Simulation summary

diamond cubic Si (Fd-3m), interstitial Ta, charge +2, spin 3/2, about Td symmetry, nucleus: Si with 4 Si at 2.34 to 2.44 Å and 1 Ta at 2.49 Å, 2.49 Å from the atom with the most spin, mean of 4 alike | r²SCAN on HSE06 geometries (remark: sensitive to the k-mesh; the isotropic part lacks core polarization) | ²⁹Si Fermi contact term 8.04 MHz | axial spin-dipolar term b of the ²⁹Si A-tensor (A∥ = a_iso + 2b) -0.14 MHz